Computed values

rhombohedral BaTiO3 (R3m), temperature: 600 by Boltzmann equation in r2SCAN → mean lattice thermal conductivity in r2SCAN at 600 K 3.7 W/(m K)
rutile-type ZrO2 (P42/mnm), temperature: 600 by Boltzmann equation in r2SCAN → mean lattice thermal conductivity in r2SCAN at 600 K 8.6 W/(m K)